Calculated properties

Q: What does PBE+D3(BJ) give for a neutral O interstitial in TiSn2S3Se3 (P3m1) (36-atom cell, from the pure elements)?
A: The defect formation energy is -0.5 eV.

Q: What does PW91 give for neutral v_{O} (site 2 of 2) in SiO2 (P6322, No. 182) (in the silicon-rich limit, using a cell of 36 atoms) (remark: doubtful: it includes the strain energy of another functional's geometry)?
A: The defect formation energy is 0.7 eV.